Simulation summary

1. monoclinic V₂Se₉ (space group C2/c, No. 15): r2SCAN+rVV10 volume 25 Å³ per atom
2. cubic CdSe (space group Pa3̄, No. 205): HSE06 calculated band gap 0.8 eV [experiment: CdSe (hexagonal, P63mc): band gap = 1.7 eV]
3. monoclinic Fe₄NiSn₄ (space group C2/m, No. 12): r2SCAN net moment 1.2 μB per atom
4. hexagonal In₂N (space group P6₃mc, No. 186): r2SCAN+rVV10 volume 17 Å³ per atom
5. trigonal Ca₂Y₂CuAu₃Si₄ (space group P3̄m1, No. 164), neutral missing Cu atom: r2SCAN change of the net moment by a vacancy 0.00 μB
6. cubic PtIn (space group P2₁3, No. 198), (110) slab: r2SCAN surface energy 1.0 J/m²
7. monoclinic CsSi₃P₂ (space group C2/m, No. 12): r2SCAN+rVV10 bulk modulus 52 GPa
8. monoclinic Sm₂Sc₂SnSiO (space group C2/m, No. 12): r2SCAN (remark: 4f moments left out) net moment 0.2 μB per atom
9. Ca4IrIn (space group P-1): r2SCAN shear modulus 13 GPa, Young's modulus 35 GPa
10. ScPd7 (space group I4/mmm): r2SCAN density 10.72 g/cm³, energy above competing phases 8 meV/atom, cohesive energy 4.55 eV/atom, states at Fermi level 1.11 per eV per atom
11. monoclinic GeO(SO₄) (space group C2/c, No. 15): r2SCAN energy of formation -1.5 eV per atom
12. LiBa2ScSi2 (space group P-4m2), (001) surface: r2SCAN+rVV10 work function 1.9 eV